DFT results

Rb₃K₂NpO₆ (C2/m, monoclinic) was studied in DFT (r2SCAN), where its energy separation between the two highest valence bands equals 0.00 eV.